When P-doped Si3Ge (P-4m2, 1.56% of Ge sites substituted, 1.9×10²⁰ cm⁻³) (ordered alloy, periodic array of neutral dopants, at the undoped r2SCAN lattice, no spin-orbit coupling) is calculated with LAK on r²SCAN geometries (remark: not checked against measurements), the band velocity at EF normalised to the undoped value after correction for band folding by the dopant array is 0.98, the Bloch spectral weight of the unfolded band at the Fermi level EF is 96 %, the P band character at EF is 2.1 % and the fraction of the band on the replaced host atom prior to doping, at the Fermi surface is 0.6 %.
When SiGe:Bi (F-43m, [Bi] = 1.5×10²¹ cm⁻³, 6.25% of the Si sublattice) (ordered alloy, periodic array of neutral dopants, at the undoped r2SCAN lattice, no spin-orbit coupling) is calculated with LAK on r²SCAN geometries (remark: not checked against measurements; the mass is rough, as the band is strongly mixed), the band velocity at EF normalised to the undoped value after correction for band folding by the dopant array is 0.97.